Within r²SCAN linear response, Ni6Fe3Si3O16 [C2] (transition: Curie) is found to have a mean-field TC from linear-response exchange parameters of 663 K, a θCW (linear response) of -164 K and a linear-response magnon bandwidth W of 155 meV.